First-principles data

When a surface O atom (bonded to Si, and to W of the adsorbate; accepting an H bond from O; 0.3 Å above the adsorbate-free surface's top heavy atom) beside reacted W(NtBu)2(NMe2)2 (turned into C12H31N4W (with H from the slab, on O)) on hydroxylated α-quartz SiO₂(0001) (9.7 geminal OH/nm²) (at a coverage of 0.70/nm²) is calculated with HSE06 ΔSCF on r²SCAN+rVV10 geometries (remark: its lab check passed, but had no case like this; other products may be lower), the oxygen 1s ionisation energy referred to the adsorbate-free surface's vacuum level after calibration against a single measured line is 536.26 eV and the O 1s BE shift from the substrate signal is -1.72 eV.
When a surface O atom (bonded to 3 Al, and to W of the adsorbate; 0.1 Å above the adsorbate-free surface's top heavy atom) beside intact adsorbed W(NtBu)2(NMe2)2 on clean (0001) face of Al₂O₃ in the alpha phase (at a coverage of 0.73/nm²) is calculated with r²SCAN ΔSCF on r²SCAN+rVV10 geometries (remark: its lab check passed, but had no case like this), the oxygen 1s ionisation energy referred to the adsorbate-free surface's vacuum level after calibration against a single measured line is 535.64 eV, the O 1s BE shift from the substrate signal is 0.30 eV, the initial-state part of BE(O 1s) − BE(substrate O 1s) is 0.66 eV and the final-state term of ΔE_B(O 1s) relative to the substrate peak is -0.36 eV.
When an O atom (in C2H7OSi; bonded to H and Si, and to Hf of the surface) of the adsorbed product of the step O-SiMe2(NMe2)* + H2O → O-SiMe2(OH)* + HNMe2 (earlier: SiMe2(NMe2)2 binds at O-H and loses NMe2 as HNMe2) on monoclinic HfO₂(-111) hydroxylated to 2.3 bridged and 2.3 terminal OH groups/nm² (at a coverage of 0.76/nm²) is calculated with HSE06 ΔSCF on r²SCAN+rVV10 geometries (remark: its lab check passed, but had no case like this; the product may have lower forms), the oxygen 1s ionisation energy referred to the adsorbate-free surface's vacuum level after calibration against a single measured line is 538.24 eV and the O 1s BE shift from the substrate signal is 3.05 eV.